Cs2CdS2 (Ibam), +1.6% biaxial strain in the (010) plane by r2SCAN meta-GGA -> ε(0) 9.3
ZrTi4NbN6 (P3m1, no. 156) by DFT (PBEsol) -> C33 488.9 GPa, C44 220.8 GPa, Poisson's ratio (Voigt–Reuss–Hill average) 0.250, polycrystalline P-wave velocity 9.129 km s⁻¹, shear sound speed (polycrystalline) 5.274 km s⁻¹, θD^el 811.5 K
Li3MoO3F3 (R3, no. 146), +1% biaxial strain in the (0001) plane by r2SCAN+SOC -> total energy per atom referenced to zero strain 0.928 meV per atom, direction-averaged in-plane stress σip (positive for tension) 1.435 GPa
Zr3S5Te (P3m1, no. 156) by SevenNet-0 (machine-learned potential) (remark: doubtful: it includes the strain energy of another functional's geometry) -> formation energy from the elements -1.39 eV per atom
La2NiO2 (I4/mmm, no. 139) by HSE06 hybrid DFT -> cell volume per atom 20.5 Å3/atom
NiPtF6 (R-3, no. 148), -0.75% biaxial strain in the (10-10) plane by HSE06 hybrid DFT -> theoretical band-gap energy 4.44 eV
ScZr3 (Pmm2, no. 25) by r2SCAN meta-GGA -> density 5.598 g/cm³, mean nearest-neighbour distance 3.171 Å, lattice parameter a 3.260 Å, length of lattice vector b 5.117 Å, lattice parameter c 5.666 Å, ⟨dNN⟩ (Sc site, 12-fold coordination) 3.223 Å
Ga5N3PAs (Imm2, no. 44) by DFT (PBEsol) -> formation energy from the elements -0.27 eV per atom
Heusler TiCo2Ga, +4.5% biaxial strain in the (001) plane, other dimensions held by WC -> magnetization M 0.25 μ_B/atom; vs experiment: unstrained TiCo2Ga (L2_1, Fm-3m): saturation moment per atom = 0.188 μB
Ga5N4As (I-4m2, no. 119) by N12 -> N(E) within ~0.2 eV of EF 0.086 states/eV per atom
Pd3InSn2 (Cmmm) by DFT (PBEsol) -> cell volume per atom 20.0 Å3/atom
ZrAgPdAu (Pmmm, no. 47), on the lattice of ZrRhPdAu by MGGAC -> N(E) within ~0.2 eV of EF 1.319 states/eV per atom, average vF 2.337 10⁵ m/s
NaVOCl4 (C2, no. 5), on the lattice of NaTaOCl4 by r2SCAN+D3(BJ) -> lowest zone-centre optic mode frequency (negative when imaginary) -34.79 cm-1
MgScTi (P3m1, no. 156) by r2SCAN meta-GGA -> cell volume per atom 21.3 Å3/atom
ZnSe (zinc(II) selenide), +3% uniaxial strain along [001], other dimensions held by DFT (PBEsol) -> total energy per atom referenced to zero strain 5.461 meV per atom, uniaxial normal stress (compression negative) 2.578 GPa
ScGe (scandium monogermanide) (Cmcm, no. 63), +1.5% shear strain between [001] and [100] by HSE06 hybrid DFT -> theoretical band-gap energy 0.00 eV